SevenNet-l3i5 (machine-learned potential) gives rhombohedral W2CoAl3 (R-3m) a bulk modulus of 247 GPa. PBEsol predicts that tetragonal Au5Al (P4/mmm) has a bulk modulus of 156 GPa. EAM (force field) predicts that hexagonal Co4NiCu (P-6) has a bulk modulus of 173 GPa. r2SCAN predicts that hexagonal BaHOBr (P63mc) (constrained to the SrHOBr lattice) has a bulk modulus of 58 GPa.